With r2SCAN+rVV10, we obtain for a surface Pt atom (bonded to 9 Pt, and to Ti of the adsorbate; 0.1 Å above the adsorbate-free surface's top heavy atom) beside the adsorbed product of the step TiCl4 → TiCl3* + Cl* on clean Pt(111) (surface concentration Γ = 0.94 nm⁻²) (remark: the program warned about the relaxation's electronic state; the product may have lower forms) a shortest Pt–Pt bond length of 2.71 angstrom, a maximum bond distance r_max(Pt–Pt) of 2.85 angstrom and a distance from surface Pt to the bonded Ti atom of the adsorbate of 2.37 angstrom.